Computed values

Formula, Case, Theory, Remark, Result
amorphous In-Zn oxide (In:Zn = 5:1), "O atom (bonded to 3 In; 3.58 Å from the defect) at an O vacancy (charge +2; the missing O was bonded to 4 In; nearest metals In at 2.1 Å, In at 2.2 Å, In at 2.4 Å, In at 2.8 Å and In at 3.6 Å)", LAK on r2SCAN geometries, such values missed their lab check; a learned potential made the glass, C_Q(¹⁷O) 3.13 MHz
"amorphous mixed oxide of indium, gallium and zinc in the atomic proportions 3:1:2", "H atom (of a hydroxyl; nearest O at 1.024 and 1.54 Å; its O has Zn at 1.97 Å (which has 3 O), In at 2.15 Å (6 O), In at 2.35 Å (5 O)) at an O vacancy holding two H (charge +2; as one H on metal and a hydroxyl; the missing O was bonded to 1 In, 1 Ga and 2 Zn; nearest metals Zn at 1.7 Å, Ga at 2.0 Å, Zn at 2.1 Å, In at 3.0 Å and Ga at 3.4 Å)", HSE06 on r2SCAN geometries, "such values missed their lab check, which had only other elements; a learned potential made the glass; includes a lasting rearrangement of the glass", ²H C_Q 0.140 MHz; EFG asymmetry parameter η 0.07